Simulation summary

crystal & symmetry & method & average volume per atom [Å3/atom] \\
\hline
ZnC2H6 & #58 & r2SCAN+rVV10 & 9.4 \\